Ga-doped, O-deficient tetragonal ZrO2 (P42/nmc) with Ga on 6.25% of cation sites and compensating vacancies on 1.56% of O sites, epitaxially strained to the (001) plane of the polar phase at +1% biaxial strain, in its own lowest-energy orientation, single Zr30Ga2O63 SQS by DFT-r2SCAN (remark: not checked against measurements; the tetragonal cell is distorted, and is tetragonal only on average) => shortest edge of the pseudocubic cell 5.112 Å, middle edge of the pseudocubic cell 5.163 Å, longest edge of the pseudocubic cell 5.333 Å